- TiSn₃S₈ (space group P2/m): r²SCAN+D3(BJ) hole conductivity effective mass (directional harmonic mean) 0.880 m0
- CrAsSe(001) slab (space group P2₁3), 6.0 Å thick film: PBEsol+DMFT largest paramagnetic-state d-shell local moment at long times 3.135 μ_B, largest instantaneous d-shell magnetic moment 3.404 μ_B
- monoclinic BaCO₃ (space group P2₁/m), neutral missing carbon atom (v_C), 40-atom supercell, referenced to the pure elements: r²SCAN+rVV10 E_f 6.9 eV
- TaVSi(100) slab (space group P4/nmm), 15.8 Å thick film: r²SCAN+SOC electronic DOS in a window of about ±0.2 eV centered on the Fermi energy 0.607 states/eV per atom
- CuC4N2H4Cl2 (space group C2/m), sheet, 2 layers: BEEF-vdW ionisation energy 5.9 eV
- ordered K₀.₅Na₀.₅HgBr₃ (space group R3̄), neutral missing bromine atom (v_Br), 40-atom supercell, referenced to the pure elements: r2SCAN meta-GGA E_f 2.2 eV
- Cs₄IrO₄(010) slab (space group C2/m), 10.0 Å thick film: HSE06 hybrid DFT (remark: doubtful) ionisation energy 3.8 eV
- CsNa₂F₃ (space group Immm), bromine substitutional on fluorine (Br_F) (6-fold site), substitution level 1/15: DFT-LDA calculated largest spacing between adjacent energy levels near the Fermi level 4.708 eV, calculated energy of the lowest unoccupied state relative to the highest occupied state 4.708 eV
- TaNb7 (space group I4/mmm), neutral Nb vacancy (site 3 of 3), 32-atom cell: r2SCAN meta-GGA avg. 1NN radial relaxation around the defect (+ outward, − inward) -0.030 Å, maximum host-atom displacement Δr_max 0.054 Å
- ordered Sc₂P₀.₅As₀.₅Bi (space group P2/m), neutral missing scandium atom (v_Sc) (next to 1 As, 3 Bi and 2 P), 32-atom supercell, referenced to the pure elements: revTPSS (remark: doubtful: it includes the strain energy of another functional's geometry) E_f 3.4 eV
- Nb₂RuSi₂ (space group C2/m), neutral missing silicon atom (v_Si), 30-atom host supercell: r2SCAN meta-GGA avg. 1NN radial relaxation around the defect (+ outward, − inward) -0.073 Å, maximum host-atom displacement Δr_max 0.226 Å
- BaCaSrFeO6 (space group I-4): vdW-DF-cx+SOC (remark: doubtful: the run may have ended in a false, metastable or unconverged electronic or spin state) net spin moment 0.2 μB per atom